Simulation summary

zinc blende GeSi, iron replacing silicon, ordered structure, charge state -2, 4 unpaired electrons; r2SCAN meta-GGA; displacement of Fe from the lattice site: 0.01 Å